Computed values

| formula | symmetry | system | method | remark | E_f [eV] |
|---|---|---|---|---|---|
| Fe3Al | Fm-3m | neutral H interstitial, 32-atom cell, Al-rich | r2SCAN+rVV10 | doubtful: it includes the strain energy of another functional's geometry | 0.39 |